[HSE06] AlB2-type YSi2, +1.2% strain applied along the [1-100] axis: computed electronic band gap = 0.00 eV [experiment: unstrained YSi2 (phase not stated): band gap = 0 eV (metallic, no gap)]